- (111)-oriented CoSi2 with a bare surface ending in the atomic planes Si, Co, Si, surface Co atom (bonded to H and 7 Si, and to C of the adsorbate; 0.4 Å below the adsorbate-free surface's top heavy atom) beside reacted InMe3 (split into CH3In (on Co and Si), CH3 (on Co and Si) and CH3 (on Si)), surface coverage 0.91 nm⁻²: r2SCAN on r2SCAN+rVV10 geometries (remark: other products may be lower) ground-state Bader charge of Co -0.81 e, Bader charge on core-ionised Co, counting the hole's positive charge -0.54 e
- adsorbate-free Co(0001), surface Co atom (bonded to 9 Co, and to O of the adsorbate; 0.1 Å above the adsorbate-free surface's top heavy atom) beside intact adsorbed H2O, surface coverage 1.19 nm⁻²: r2SCAN on r2SCAN+rVV10 geometries ground-state Bader charge of Co 0.15 e, Bader charge on core-ionised Co, counting the hole's positive charge 0.04 e, ground-state μ_spin(Co) 1.88 Bohr magnetons, on-site spin magnetic moment μs of Co (XPS final state, with core hole) 0.57 Bohr magnetons